Computed values

Formula & Case & Theory & Remark & Isotropic ¹⁷O hyperfine coupling [MHz] & Principal ¹⁷O hyperfine value (smallest in size) [MHz] & Principal ¹⁷O hyperfine value (middle in size) [MHz] & Principal ¹⁷O hyperfine value (largest in size) [MHz] \\
\hline
a-InGaZnO$_{4}$ (low density, 5.24 g/cc) & O atom (neighbours Ga at 1.81 Å (which has 3 O), In at 2.15 Å (5 O), In at 2.18 Å (5 O); 2.79 Å from the defect) at an O vacancy (charge +1; the missing O was bonded to 2 Ga and 2 Zn; nearest metals Ga at 1.7 Å, Ga at 1.9 Å, Zn at 2.5 Å, Zn at 3.3 Å and Zn at 3.7 Å) & r2SCAN meta-GGA & not checked against measurements; a learned potential made the glass; this form is never the stable one in HSE06 & -47.9 & -36.5 & -37.0 & -70.0 \\
amorphous mixed oxide of indium, gallium and zinc in the atomic proportions 3:1:2 & O atom (neighbours Ga at 1.83 Å (which has 5 O), In at 2.08 Å (4 O), In at 2.18 Å (6 O); 3.08 Å from the defect) at an O vacancy (charge +1; the missing O was bonded to 4 In; nearest metals In at 1.9 Å, In at 2.2 Å, In at 2.3 Å, In at 2.4 Å and Ga at 3.4 Å) & r2SCAN meta-GGA & not checked against measurements; a learned potential made the glass; it may ionize in a larger cell & -37.3 & -24.6 & -24.8 & -62.6 \\
non-crystalline In-Zn oxide of metal composition In:Zn = 1:2 & O atom (neighbours Zn at 2.00 Å (which has 4 O), Zn at 2.03 Å (5 O), Zn at 2.04 Å (4 O), In at 2.19 Å (5 O); 2.38 Å from the defect) with the most spin in its sphere at interstitial H (charge 0; as H on metal; nearest metals Zn at 1.7 Å, Zn at 1.8 Å, Zn at 2.5 Å, Zn at 3.1 Å and In at 3.3 Å) & HSE06 on r²SCAN geometries & a learned potential made the glass; the structure isn't a minimum in HSE06; this form is never the stable one in HSE06 & -30.0 & 14.0 & 14.0 & -119 \\
amorphous In-Ga-Zn oxide (In:Ga:Zn = 1:2:1) & O atom (neighbours Ga at 1.91 Å (which has 3 O), In at 2.16 Å (6 O), In at 2.26 Å (5 O); 2.95 Å from the defect) at an O vacancy (charge +1; the missing O was bonded to 1 In, 2 Ga and 1 Zn; nearest metals Ga at 1.8 Å, In at 1.9 Å, Ga at 2.5 Å, Zn at 2.6 Å and Ga at 3.8 Å) & r2SCAN meta-GGA & not checked against measurements; a learned potential made the glass; this form is never the stable one in HSE06 & -53.0 & -39.3 & -39.7 & -79.9 \\
amorphous In-Ga oxide (In:Ga = 3:1) & O atom (neighbours In at 2.06 Å (which has 5 O), In at 2.07 Å (5 O), In at 2.14 Å (5 O); 1.8 Å from the defect) at an O vacancy holding one H (charge 0; as H on metal; the missing O was bonded to 4 In; nearest metals In at 1.9 Å, In at 2.0 Å, In at 2.4 Å, In at 3.8 Å and In at 3.8 Å) & HSE06 on r²SCAN geometries & not checked against measurements; a learned potential made the glass; it may ionize in a larger cell; this form is never the stable one in HSE06 & -52.7 & -46.3 & -46.8 & -65.0 \\
amorphous Ga-Zn oxide (Ga:Zn = 2:1) & O atom (neighbours Ga at 1.88 Å (which has 3 O), Ga at 1.89 Å (4 O), Zn at 2.09 Å (4 O); 3.22 Å from the defect) at an O vacancy (charge +1; the missing O was bonded to 2 Ga and 1 Zn; nearest metals Ga at 1.9 Å, Zn at 2.3 Å, Ga at 2.4 Å, Ga at 2.9 Å and Ga at 3.3 Å) & r2SCAN meta-GGA & not checked against measurements; a learned potential made the glass; this form is never the stable one in HSE06 & -29.6 & -18.8 & -19.2 & -50.9 \\
amorphous mixed oxide of indium, gallium and zinc in the atomic proportions 3:2:1 & O atom (neighbours Ga at 1.80 Å (which has 4 O), Ga at 1.84 Å (3 O), Zn at 1.97 Å (4 O); 3.05 Å from the defect) at an O vacancy (charge +1; the missing O was bonded to 1 In, 1 Ga and 1 Zn; nearest metals Ga at 1.9 Å, Zn at 2.5 Å, In at 2.6 Å, In at 3.1 Å and Ga at 3.4 Å) & r2SCAN meta-GGA & not checked against measurements; a learned potential made the glass; it may ionize in a larger cell; this form is never the stable one in HSE06 & -41.9 & -33.8 & -34.1 & -57.9 \\
non-crystalline Ga-Zn oxide of metal composition Ga:Zn = 1:5 & O atom (neighbours Zn at 1.95 Å (which has 4 O), Zn at 2.02 Å (3 O), Zn at 2.05 Å (4 O), Zn at 2.08 Å (4 O); 3.32 Å from the defect) at an O vacancy (charge +1; the missing O was bonded to 4 Zn; nearest metals Zn at 1.8 Å, Zn at 2.0 Å, Zn at 2.2 Å, Zn at 2.7 Å and Zn at 3.6 Å) & r2SCAN meta-GGA & not checked against measurements; a learned potential made the glass; this form is never the stable one in HSE06 & -26.2 & -19.7 & -20.1 & -38.8 \\
amorphous In-Ga oxide (In:Ga = 1:5) & O atom (neighbours Ga at 1.85 Å (which has 4 O), Ga at 1.87 Å (3 O), In at 2.14 Å (6 O); 2.6 Å from the defect) at an O vacancy (charge +1; the missing O was bonded to 3 Ga; nearest metals Ga at 1.5 Å, Ga at 2.4 Å, Ga at 2.7 Å, Ga at 2.8 Å and Ga at 3.1 Å) & LAK on r²SCAN geometries & not checked against measurements; a learned potential made the glass; it may ionize in a larger cell; this form is never the stable one in HSE06 & -120 & -110 & -110 & -139 \\
non-crystalline Ga-Zn oxide of metal composition Ga:Zn = 1:2 & O atom (neighbours Ga at 1.84 Å (which has 3 O), Zn at 1.88 Å (4 O), Zn at 1.88 Å (4 O); 3.22 Å from the defect) at an O vacancy holding one H (charge 0; as H on metal; the missing O was bonded to 3 Ga; nearest metals Ga at 1.7 Å, Ga at 1.9 Å, Ga at 2.1 Å, Zn at 2.6 Å and Zn at 3.4 Å) & LAK on r²SCAN geometries & not checked against measurements; a learned potential made the glass; it may ionize in a larger cell; this form is never the stable one in HSE06 & -51.1 & -39.8 & -40.0 & -73.5 \\
non-crystalline In-Ga oxide of metal composition In:Ga = 1:2 & O atom (neighbours Ga at 1.87 Å (which has 4 O), Ga at 1.88 Å (3 O), In at 2.24 Å (5 O); 3.18 Å from the defect) at an O vacancy (charge +1; the missing O was bonded to 2 In and 1 Ga; nearest metals Ga at 1.9 Å, In at 2.1 Å, In at 2.4 Å, Ga at 3.0 Å and Ga at 3.4 Å) & LAK on r²SCAN geometries & not checked against measurements; a learned potential made the glass; this form is never the stable one in HSE06 & -37.4 & -25.8 & -26.1 & -60.3 \\
amorphous In-Ga oxide (In:Ga = 2:1) & O atom (neighbours Ga at 1.82 Å (which has 3 O), In at 2.12 Å (5 O), In at 2.21 Å (6 O); 3.5 Å from the defect) at an O vacancy (charge +1; the missing O was bonded to 1 In and 2 Ga; nearest metals Ga at 2.1 Å, Ga at 2.5 Å, In at 2.6 Å, In at 3.3 Å and Ga at 3.3 Å) & r2SCAN meta-GGA & not checked against measurements; a learned potential made the glass; it may ionize in a larger cell; this form is never the stable one in HSE06 & -29.1 & -21.3 & -21.8 & -44.3 \\
amorphous mixed oxide of indium, gallium and zinc in the atomic proportions 1:1:2 & O atom (neighbours Ga at 1.87 Å (which has 3 O), Zn at 1.97 Å (4 O), In at 2.16 Å (5 O), Zn at 2.32 Å (5 O); 3.04 Å from the defect) at an O vacancy (charge +1; the missing O was bonded to 2 Ga and 1 Zn; nearest metals Ga at 1.6 Å, Ga at 2.0 Å, Zn at 2.3 Å, Zn at 3.5 Å and Ga at 3.6 Å) & r2SCAN meta-GGA & not checked against measurements; a learned potential made the glass; this form is never the stable one in HSE06 & -38.9 & -25.7 & -25.8 & -65.3 \\
amorphous mixed oxide of indium, gallium and zinc in the atomic proportions 2:3:1 & O atom (neighbours Ga at 1.86 Å (which has 4 O), Ga at 1.87 Å (4 O), Ga at 1.88 Å (3 O); 3.61 Å from the defect) at an O vacancy holding one H (charge 0; as H on metal; the missing O was bonded to 1 In, 1 Ga and 1 Zn; nearest metals In at 1.9 Å, Zn at 2.1 Å, Ga at 2.3 Å, In at 3.3 Å and In at 3.4 Å) & HSE06 on r²SCAN geometries & not checked against measurements; a learned potential made the glass; it may ionize in a larger cell; this form is never the stable one in HSE06 & -53.7 & -45.5 & -46.0 & -69.6 \\
Ga$_{2}$O$_{3}$ in the amorphous state & O atom (neighbours Ga at 1.86 Å (which has 4 O), Ga at 2.01 Å (4 O), Ga at 2.05 Å (5 O), Ga at 2.29 Å (4 O); 2.35 Å from the defect) at an O vacancy holding one H (charge 0; as H on metal; the missing O was bonded to 3 Ga; nearest metals Ga at 1.7 Å, Ga at 1.9 Å, Ga at 2.1 Å, Ga at 2.8 Å and Ga at 3.1 Å) & LAK on r²SCAN geometries & not checked against measurements; a learned potential made the glass; this form is never the stable one in HSE06 & -210 & -194 & -195 & -240 \\
amorphous Ga-Zn oxide (Ga:Zn = 5:1) & O atom (neighbours Ga at 1.84 Å (which has 4 O), Ga at 1.88 Å (3 O), Ga at 1.93 Å (5 O); 2.98 Å from the defect) at an O vacancy (charge +1; the missing O was bonded to 3 Ga; nearest metals Ga at 1.7 Å, Ga at 1.8 Å, Ga at 2.3 Å, Ga at 3.4 Å and Ga at 3.4 Å) & r2SCAN meta-GGA & not checked against measurements; a learned potential made the glass; this form is never the stable one in HSE06 & -66.5 & -55.3 & -55.8 & -88.4 \\
amorphous mixed oxide of indium, gallium and zinc in the atomic proportions 1:3:2 & O atom (neighbours Ga at 1.84 Å (which has 5 O), Zn at 1.93 Å (4 O), Zn at 1.96 Å (4 O); 2.49 Å from the defect) at interstitial H (charge 0; as H on metal; nearest metals Zn at 1.8 Å, Ga at 1.9 Å, Ga at 2.8 Å, Ga at 2.8 Å and Zn at 3.1 Å) & HSE06 on r²SCAN geometries & a learned potential made the glass; this form is never the stable one in HSE06 & -5.2 & 16.2 & 17.0 & -48.7 \\
amorphous Ga-Zn oxide (Ga:Zn = 1:1) & O atom (neighbours Ga at 1.82 Å (which has 4 O), Ga at 1.84 Å (3 O), Zn at 2.03 Å (4 O); 2.61 Å from the defect) at an O vacancy (charge +1; the missing O was bonded to 2 Ga and 1 Zn; nearest metals Zn at 1.5 Å, Ga at 1.8 Å, Ga at 3.0 Å, Ga at 3.1 Å and Ga at 3.3 Å) & r2SCAN meta-GGA & not checked against measurements; a learned potential made the glass; this form is never the stable one in HSE06 & -49.0 & -34.9 & -35.1 & -77.1 \\
non-crystalline In-Zn oxide of metal composition In:Zn = 1:3 & O atom (neighbours Zn at 1.94 Å (which has 4 O), Zn at 1.96 Å (3 O), In at 2.20 Å (5 O), Zn at 2.21 Å (5 O); 2.81 Å from the defect) at an O vacancy (charge +1; the missing O was bonded to 1 In and 3 Zn; nearest metals Zn at 1.9 Å, Zn at 2.0 Å, Zn at 2.1 Å, In at 2.2 Å and Zn at 3.1 Å) & r2SCAN meta-GGA & not checked against measurements; a learned potential made the glass; it may ionize in a larger cell; this form is never the stable one in HSE06 & -45.9 & -35.7 & -35.9 & -66.2 \\
amorphous mixed oxide of indium, gallium and zinc in the atomic proportions 2:1:2 & O atom (neighbours Ga at 1.87 Å (which has 3 O), Zn at 2.06 Å (4 O), In at 2.17 Å (5 O), Zn at 2.24 Å (4 O); 3.23 Å from the defect) at an O vacancy (charge +1; the missing O was bonded to 2 Ga and 1 Zn; nearest metals Ga at 1.6 Å, Zn at 2.2 Å, Ga at 2.7 Å, Zn at 2.9 Å and Ga at 3.4 Å) & r2SCAN meta-GGA & not checked against measurements; a learned potential made the glass; this form is never the stable one in HSE06 & -27.5 & -17.6 & -17.7 & -47.2 \\
non-crystalline In-Ga oxide of metal composition In:Ga = 1:1 & O atom (neighbours Ga at 2.06 Å (which has 4 O), In at 2.12 Å (6 O), In at 2.27 Å (5 O), In at 2.29 Å (7 O); 3.04 Å from the defect) at an O vacancy (charge +1; the missing O was bonded to 1 In and 2 Ga; nearest metals Ga at 1.7 Å, Ga at 1.8 Å, In at 2.5 Å, In at 3.5 Å and In at 3.8 Å) & r2SCAN meta-GGA & not checked against measurements; a learned potential made the glass; this form is never the stable one in HSE06 & -43.6 & -33.5 & -33.6 & -63.5 \\
non-crystalline In-Zn oxide of metal composition In:Zn = 1:5 & O atom (neighbours Zn at 1.98 Å (which has 4 O), Zn at 2.03 Å (4 O), In at 2.11 Å (3 O), In at 2.34 Å (5 O); 3.35 Å from the defect) at an O vacancy holding one H (charge 0; as H on metal; the missing O was bonded to 1 In and 2 Zn; nearest metals In at 1.7 Å, Zn at 2.2 Å, Zn at 2.5 Å, Zn at 2.6 Å and Zn at 3.1 Å) & LAK on r²SCAN geometries & not checked against measurements; a learned potential made the glass; this form is never the stable one in HSE06 & -23.1 & -12.7 & -13.2 & -43.3 \\
amorphous mixed oxide of indium, gallium and zinc in the atomic proportions 4:2:3 & O atom (neighbours Ga at 1.87 Å (which has 3 O), Zn at 1.97 Å (4 O), Zn at 2.01 Å (4 O), In at 2.44 Å (6 O); 2.86 Å from the defect) at an O vacancy (charge +1; the missing O was bonded to 1 In, 1 Ga and 1 Zn; nearest metals Ga at 1.7 Å, In at 2.3 Å, Zn at 2.4 Å, In at 2.9 Å and Zn at 3.2 Å) & r2SCAN meta-GGA & not checked against measurements; a learned potential made the glass; it may ionize in a larger cell; this form is never the stable one in HSE06 & -41.5 & -31.4 & -31.7 & -61.4 \\